Compound & Symmetry & System & experimental value & Theory & Remark & Surface energy per unit area [J/m^2] \\
\hline
Pt1 Pu1 & Cmcm & (001) slab, film thickness 12.7 Å & - & DFT (PBEsol) & - & 1.41 \\
CaV3O8 & C2/m & (110) surface, 9.3 Å film & - & vdW-DF2 & doubtful: it includes the strain energy of another functional's geometry & 1.03 \\
elemental gallium (Ga) & Cmcm & (010) slab, film thickness 4.0 Å & Ga (Cmce): mean surface energy = 0.77 J/m² (293 K) & MACE-MPA-0 (machine-learned potential) & - & 0.53 \\
La1 Ni1 Rh1 Sn2 & P4/nmm & (100) slab, film thickness 4.4 Å & - & HSE06 hybrid DFT & doubtful: it includes the strain energy of another functional's geometry & 1.12 \\
delafossite ScCuO$_{2}$ & R$\bar{3}$m & (11$\bar{2}$0) slab, film thickness 9.6 Å & - & DFT (PBEsol) & - & 1.09 \\
Ta8Rh & I4/mmm & (110) surface, 13.6 Å film & - & HSE06 hybrid DFT & doubtful: it includes the strain energy of another functional's geometry & 2.90 \\
dipotassium trisulfide (K$_{2}$S$_{3}$) & Cmc2$_{1}$ & (100) slab, film thickness 3.6 Å & - & PET-OMAD-S (machine-learned potential) & - & 0.30 \\
Cd1 Ga1 Sb1 Se1 & R3m & (11$\bar{2}$0) slab, film thickness 6.5 Å & - & r2SCAN+SOC & doubtful: it includes the strain energy of another functional's geometry & 0.45 \\
MgY2Ga2 & P4/mbm & (100) surface, 14.6 Å film & - & PET-OMAD-S (machine-learned potential) & - & 1.26 \\
Cr1 Mo2 W1 & P4/mmm & (110) slab, film thickness 6.5 Å & - & HSE06 hybrid DFT & doubtful: it includes the strain energy of another functional's geometry & 3.53 \\
BeZnTe2 & I-42d & (110) surface, 6.2 Å film & - & PET-OMAD-S+D3(BJ) (machine-learned potential) & - & 0.70 \\
Hf2PdCu2 & P4/mbm & (100) surface, 13.6 Å film & - & r2SCAN+D3(BJ)-ATM & - & 2.25 \\
Cd1 Hg2 Te3 & I$\bar{4}$m2 & (100) slab, film thickness 9.2 Å & - & DFT-LDA & doubtful: it includes the strain energy of another functional's geometry & 0.29 \\
Ge1 Ti2 & P$\bar{6}$2m & (10$\bar{1}$0) slab, film thickness 17.9 Å & - & r2SCAN+SOC & doubtful: it includes the strain energy of another functional's geometry & 2.28 \\
La1 P1 Se1 & Pnma & (010) slab, film thickness 11.6 Å & - & DFT-LDA & doubtful: it includes the strain energy of another functional's geometry & 1.13 \\
Ba1 Cu1 Zn2 & R$\bar{3}$m & (11$\bar{2}$0) slab, film thickness 8.5 Å & - & r2SCAN+SOC & doubtful: it includes the strain energy of another functional's geometry & 0.76 \\
Mo4BSi & P4/mcc & (101) surface, 7.4 Å film & - & PET-OMAD-S (machine-learned potential) & - & 2.87 \\
Ag1 Se2 Y1 & P$\bar{3}$m1 & (11$\bar{2}$0) slab, film thickness 4.0 Å & - & HISS & doubtful: it includes the strain energy of another functional's geometry & 0.42 \\
Au5 Pt1 & Cmmm & (010) slab, film thickness 11.9 Å & - & r2SCAN+SOC & - & 1.17 \\
Pd4Te & Fdd2 & (010) surface, 6.6 Å film & - & vdW-DF-cx & doubtful: it includes the strain energy of another functional's geometry & 1.48 \\
ordered Cd$_{0.8}$Zn$_{0.2}$S & R3m & (11$\bar{2}$0) slab, film thickness 8.1 Å & - & r2SCAN meta-GGA & - & 0.43 \\
Co4 Cu1 & R$\bar{3}$m & (10$\bar{1}$1) slab, film thickness 4.2 Å & - & MEAM (force field) & - & 1.99 \\
Ca2 La1 Mg3 & P4/mmm & (101) slab, film thickness 11.1 Å & - & DFT (PBEsol) & - & 0.79 \\
Co5CuGa4 & P4/mmm & (110) surface, 6.0 Å film & - & DFT (PBEsol) & - & 1.89 \\